When monoclinic Cu2SiSe3 (Cc, No. 9) (+4.5% biaxial strain in the (100) plane) is calculated with LC-ωPBE, the computed band gap is 5.65 eV.

We ran HSE06+D3(BJ) on AuS (P21/c) and found that its computed band gap is 0.84 eV.

We ran r²SCAN on MgTe (F-43m) (-4.5% uniaxial strain along [111]) and found that its computed band gap is 2.88 eV. Experimentally, unstrained MgTe (zincblende, F-43m) has a band gap of 3.4 eV (direct, low temperature).

We ran MS2 on orthorhombic AlIn2N2P (Imm2, No. 44) and found that its computed band gap is 0.18 eV.

We ran HSE06 on orthorhombic MgZnIn4O8 (Amm2, No. 38) and found that its computed band gap is 2.54 eV.

We ran AM05 on SrPtCd6 (P4/mmm) and found that its computed band gap is 0.00 eV.

When NiAs-type baria is calculated with HSE06, the computed band gap is 3.83 eV. In experiments on BaO (Fm-3m), the band gap is 4.2 eV (single crystal).

When a sheet of CoCrS2Br2 (+2% uniaxial strain along a shortest lattice vector, other dimensions held) is calculated with PBEsol (remark: doubtful: the gap is so narrow that the bands may be crossed or inverted), the computed band gap is 0.13 eV.